Computed values

the aqueous oxidation of the Si-Si bond of Si(SiH3)(OH)2-SiH3 (a cluster model of silicon) by H2O2, 1 further explicit water, etchant at 1 mol/L, multistep oxidation | DLPNO-CCSD(T)/CBS//B3LYP-D4 plus ωB97M-V/SMD solvation (remark: this method missed its lab check) | ΔG‡(25 °C, largest rise from reactants or any earlier minimum): 115.2 kJ mol⁻¹ | log10 of the per-bond transition state theory rate in s⁻¹ at 25 °C in 1 M etchant: -7.4
ZnO (P6₃mc), Cd replacing Zn at a mixed edge–screw threading dislocation with an a+c Burgers vector, Burgers vector 1/3⟨11-23⟩, line along [0001], glide plane (1-100), lowest core structure found, one defect per 10.4 Å of line | HSE06 on r2SCAN geometries (remark: not checked against measurements) | lowest-formation-energy charge state in the dislocation core, EF at midgap: 0.00 e | lowest-formation-energy charge state in the bulk crystal, EF at midgap: 0.00 e
an intermediate of the gas-phase reaction MoH2Cp2 + Si(OCH3)(OSiH3)3 → MoH(OSi(OSiH3)3)Cp2 + CH4, singlet, whose only reacting bonds are the old Mo-H and the new C-H; second reactant: a molecular model of a methoxy group; surface modeled: silica | PBE0-D3(BJ)//ωB97X-D3(BJ) (remark: not checked against measurements) | relative enthalpy at 298 K (vs. separated reactants): 78.5 kJ mol⁻¹
the gas-phase ligand exchange Ir(hfac)(CO)2 + BH3 → IrH(CO)2 + BH2OC(CF3)(CHC(CF3)(O)), hfac: hexafluoroacetylacetonate | PW6B95-D3(BJ)//ωB97X-D3(BJ) (remark: not checked against measurements) | ΔHTS (298 K, singlet, step 1 of 2, vs. separated reactants): 2.2 kJ mol⁻¹